[SevenNet-l3i5 (machine-learned potential)] CoNiIn (P3m1): mean atomic volume = 14 Å3/atom